When SrAg4Zn (P-6m2) is calculated with r2SCAN-L, the electronic density of states near the Fermi level (within about 0.4 eV) is 0.400 states/eV per atom.
When Ti2IrSi2 (010) (No. 12) (3.9 Å film) is calculated with r2SCAN+SOC (remark: doubtful: it includes the strain energy of another functional's geometry), the surface energy σ is 2.29 J/m^2.
We ran DFT-PBEsol on Co3OsGa (No. 8) and found that its electronic density of states near the Fermi level (within about 0.4 eV) is 1.230 states/eV per atom, its spin polarisation near the Fermi level is -4.48 % and its largest single-site spin moment (m_max) is 0.287 μ_B.
We ran HSE03 on ordered In0.5Ga1.5NAs (No. 8) and found that its electronic density of states near the Fermi level (within about 0.2 eV) is 0.142 states/eV per atom.
When Li2IrCl6 (No. 148) is calculated with vdW-DF, the electronic density of states near the Fermi level (within about 0.2 eV) is 0.843 states/eV per atom.
When a neutral Hg antisite on the Ca site in CaHg2 (No. 191) (36-atom cell) is calculated with DFT-r2SCAN, the average nearest-neighbor outward relaxation at the defect site is 0.003 Å and the displacement d_max of the most displaced host atom is 0.104 Å.
When TaRuRhGa (100) (No. 119) (8.2 Å film) is calculated with AM05, the electronic density of states near the Fermi level (within about 0.2 eV) is 0.724 states/eV per atom.
When the (010) surface of Rb2NaMnO4 (P21/m) (5.9 Å film) is calculated with r2SCAN+rVV10, the net magnetic moment μ is 0.25 μB/atom.
When YNiGa2 (001) (No. 63) (6.6 Å film) is calculated with PBEsol+DMFT, the maximum long-time d-shell magnetic moment in the paramagnetic phase is 0.036 μ_B, the largest instantaneous d-shell magnetic moment is 1.010 μ_B and the quasiparticle mass renormalization is 1.064.
We ran DFT-HSE06 on a Pb substitutional on Mg in MgZnGaAl2 (No. 107) (1 in 5) and found that its substitutional energy is 0.68 eV.
When Si2Ge (No. 96) is calculated with DFT-r2SCAN, the mean atomic volume is 19.1 Å3/atom.
When ordered In0.25Ga0.5Al0.25As (No. 25) is calculated with DFT-HSE06, the computed largest eigenvalue gap in the neighborhood of the Fermi level is 1.310 eV and the computed occupied-unoccupied gap is 1.310 eV.
We ran rVV10 on a sheet of CdAt2 (R-3m) (3 layers) and found that its electron band mass is 0.13 m_e.
We ran DFT-HSE06 on Pb substituting for Si (next to 4 C) in Sn2Si3C2Ge3 (I-4m2) (1 in 15) and found that its electronic density of states near the Fermi level (within about 0.4 eV) is 0.130 states/eV per atom.
We ran DFT-r2SCAN on a Sn substitutional on Al in Ti2AlC MAX phase (12.5% Sn) and found that its electronic density of states near the Fermi level (within about 0.4 eV) is 0.359 states/eV per atom.
We ran DFT-PBEsol on a Nb substitutional on Ti in Ti4Ir7Si6 (No. 229) (1 in 8) and found that its substitutional energy is 1.16 eV.
We ran DFT-PBEsol on V2Cr2GaSe8 (No. 44) and found that its electronic density of states near the Fermi level (within about 0.4 eV) is 0.443 states/eV per atom, its spin polarisation near the Fermi level is -35.26 % and its largest single-site spin moment (m_max) is 2.321 μ_B.
When TiMo2Al (110) (No. 216) (11.0 Å film) is calculated with r2SCAN+rVV10, the work function φ is 4.62 eV.
When ScCuIn (11-20) (No. 194) (4.5 Å film) is calculated with r2SCAN+SOC, the work function φ is 4.18 eV.
When the (11-20) surface of CsNaPH (P3m1) (15.2 Å film) is calculated with optB86b-vdW, the electron affinity (EA) is 2.27 eV.
When a neutral Pt interstitial in Pt2B (No. 70) (24-atom cell, B-rich) is calculated with r2SCAN-L (remark: doubtful: it includes the strain energy of another functional's geometry), the ΔE_f is 3.23 eV.
When a neutral Hf vacancy (site 4 of 4) in Hf8Al4CN3 (P-3m1) (48-atom cell, from the pure elements) is calculated with PET-OMAD-S (machine-learned potential), the ΔE_f is 3.08 eV.
We ran HSE06+D3(BJ) on InGaZnO4 (11-20) (No. 160) (8.3 Å film) and found that its electron affinity (EA) is 4.16 eV.
We ran DFT-HSE06 on vacancy-ordered double perovskite Rb2ZrCl6 (111) (17.5 Å film) and found that its mean distance to the closest neighbouring atom is 2.711 Å, its slab thickness d between the centres of the outermost atoms is 14.81 Å and its separation of the closest pair of atoms is 2.450 Å.
We ran OFR2 on PdPtCu5 (No. 8) and found that its electronic density of states near the Fermi level (within about 0.4 eV) is 0.369 states/eV per atom.
We ran DFT-PBEsol on MoCo5Pt6 (001) (No. 71) (5.7 Å film) and found that its surface energy σ is 2.58 J/m^2.
We ran PET-OMat-S (machine-learned potential) on the (010) face of orthorhombic gersdorffite (NiAsS) (11.2 Å film) (remark: doubtful: a label or description may not fit the structure that was computed) and found that its surface energy σ is 0.60 J/m^2.
When Pb6SbSnS8 (P1) (close pair) is calculated with DFT-PBEsol (remark: doubtful), the defect–defect interaction energy (negative if attractive) is 0.204 eV.
We ran DFT-PBEsol on the (10-10) surface of TiNb2C (P63/mmc) (10.6 Å film) and found that its surface energy σ is 2.75 J/m^2.
We ran rev-vdW-DF2 on CaC12 (P6/mmm) and found that its ΔH_f is -0.07 eV atom⁻¹.
We ran r2SCAN-L on NbIr (No. 51) (remark: doubtful: the average over energy may be far from the value at the Fermi level itself, and can even change the other way) and found that its electronic density of states near the Fermi level (within about 0.4 eV) is 0.863 states/eV per atom.
We ran DFT-HSE06 on neutral B at an interstitial site in Ta3Cr (No. 123) (32-atom cell) and found that its electronic density of states near the Fermi level (within about 0.4 eV) is 0.825 states/eV per atom.